Compound	Space group	Case	Functional	Remark	Result
HfTi2PtSe8	P2/m	strained +3.6% in shear between [100] and [010]	r2SCAN+rVV10	-	average DOS within approximately ±0.4 eV of the Fermi level 0.247 states/eV per atom; strain energy per atom 3.949 meV/atom; τ_shear 1.503 GPa
NbW3S5Te3	P3m1	+1.5% (0001) biaxial strain	rev-vdW-DF2	-	average DOS within approximately ±0.4 eV of the Fermi level 0.286 states/eV per atom; strain energy per atom 5.373 meV/atom; mean in-plane stress (negative in compression) 2.939 GPa
DyLuNi2Ga4	Amm2	-	MACE-MPA-0 (machine-learned potential)	not the ground state	formation energy per atom -0.66 eV per atom
InSbS2	R3m	-	r2SCAN+rVV10	-	harmonic average of the effective mass of holes over crystal directions 0.465 m_0
Sr2HfNbO6	P4/mmm	-	optB88-vdW	-	formation energy per atom -3.50 eV per atom
Cs2Se5	C2/m	-	PET-OMAD-S (machine-learned potential)	-	K_0 12 GPa
Ca3MgZn2N2As2	Pm	-	PET-OMat-S (machine-learned potential)	-	atomic volume 18.8 Å³/atom
InGa6As7	R3	-	HSE	-	calculated smallest direct gap 1.103 eV; harmonic average of the effective mass of holes over crystal directions 0.121 m_0